With r2SCAN, we obtain for Ba4Ta2WO12 (R3m) a bulk modulus of 121 GPa. Calculations on ScInO3 (P6_3/mmc) with r2SCAN yield a bulk modulus of 171 GPa. Calculations on K3B6O10Cl (R3m) with r2SCAN yield a bulk modulus of 57 GPa. Calculations on Ba4AlSi3 (Pmm2) with r2SCAN yield a bulk modulus of 31 GPa.